## Ca3Bi2Te6 (R-3m)
r²SCAN+rVV10 shifted to the HSE06 gap results
refractive index at 589 nm (across c): 4.76
refractive index at 589 nm (along c): 4.05

## C₇H₂BrF₄NO (P-1)
r²SCAN+rVV10 results
mean Bader charge (C): 0.47 e
mean Bader charge (H): 0.38 e
mean Bader charge (O): -0.75 e
mean Bader charge (N): -0.64 e
mean Bader charge (Br): 0.06 e
mean Bader charge (F): -0.67 e

## PtAu2Zn (P4/mmm)
r²SCAN results
elastic constant (C11): 233 GPa
elastic constant (C12): 142 GPa
elastic constant (C13): 153 GPa
elastic constant (C33): 234 GPa
elastic constant (C44): 77.1 GPa
elastic constant (C66): 46.2 GPa

## Ta₂NbAu (Cmmm)
r²SCAN results
interband ε2 (3 eV): 15
interband ε2 (5 eV): 14

## LaNiAlN (P4/nmm)
r²SCAN results
field gradient Vzz (La): 0.69 ×10²¹ V/m²
field gradient's asymmetry (La): 0.00
quadrupole coupling size (La): 3.44 MHz
highest NQR line (La): 0.738 MHz
field gradient Vzz (Ni): -0.35 ×10²¹ V/m²
field gradient's asymmetry (Ni): 0.00

## CsNa₂CuO₂ (I4/mmm)
HSE results
calculated least direct gap: 3.83 eV
calculated band gap with spin-orbit coupling: 3.50 eV

## ZrMnZn₁₁ (C2/m)
r²SCAN results
net magnetic moment: 0.00 μB/atom

## C₃H₈CoN₂O₆ (P2₁2₁2₁)
r²SCAN+U+rVV10 results
electron density of states mass: 18 m_e
effective density of conduction states at 300 K: 2e+21 per cm³
distance to the next conduction band of its spin: 0.00 eV
hole mass: 20 m_e
hole density of states mass: 16 m_e
effective density of valence states at 300 K: 1.6e+21 per cm³